Computed values

Formula	Space group	Theory	BaCu2Ga–SrCu2Ga mixing energy (R-3m endmembers as reference) [meV atom⁻¹]
Ba2 Cu6 Ga3 Sr1	C2/m	HISS	2.345